Computed values

compound, space group, case, theory, result
B2 RhTi, -, -, PET-OMAD-S (machine-learned potential), E − E(P-6m2) -231.3 meV/atom
cubic TiVO3, "Pm-3m, No. 221", external pressure of 4 GPa, PBE+U, net magnetization 0.60 Bohr magnetons per atom
orthorhombic Cu2SrO3, "Cmmm, No. 65", -, PBE, volume 13.6 Å3/atom
ScGaO3, P63cm, -, PBEsol, volume 10.8 Å3/atom